DFT results

Crystal; Symmetry; Case; Method; Remark; Electron affinity [eV]
AmCl3; P63/m; (0001) surface, 8.2 Å film; LDA+U; -; 5.98
rhombohedral RbNaTlBi; #160; (11-20) slab, 10.6 Å slab; rev-vdW-DF2; -; 2.61
trigonal MgCuAs; #156; (11-20) slab, 4.1 Å slab; DFT (r2SCAN); -; 3.85
Mg2PbS3; -; (11-20) slab, film thickness ~8 Å, plane indexed on the ordered lattice, Zn replacing the outermost Pb atoms; DFT (PBEsol); -; 4.37
Pb4S3Se; P21/m; (010) surface, 10.5 Å film; N12; -; 3.40
In3AlSb4; P3m1; (11-20) surface, 11.3 Å film; HSE03; -; 3.71
NiSe2; -; Br substituting for Se in a sheet, 5.56% Br; DFT (PBEsol); -; 5.02
monoclinic Ga2AlAs3; #5; (100) slab, 6.0 Å slab; hybrid DFT (HSE06); -; 4.65
Sc2Bi2Sb2Te9; -; neutral Sb-on-Sc antisite (site 1 of 2) in a sheet, 30-atom cell; MS1; doubtful; 4.20
trigonal KCrOsO6; #149; (11-20) slab, 5.1 Å slab; DFT (LDA); not the ground state; 4.86
monoclinic ZnMoO4; #15; 2D slab, 1L; vdW-DF-C09; -; 4.76
monoclinic MgSbSe2Br; #12; (100) slab, 13.0 Å slab; DFT (PBEsol); -; 4.48